{"formula": "a-InGaZnO (In:Ga:Zn = 3:2:1)", "case": "O atom (bonded to 2 In, 1 Ga and 1 Zn at 1.89 to 2.41 Å), defect-free, melt-quenched sample 2", "xc": "r²SCAN with semicore states", "remark": "such values missed their lab check; a learned potential made the glass", "¹⁷O NMR quadrupolar coupling parameter C_Q [MHz]": -3.71}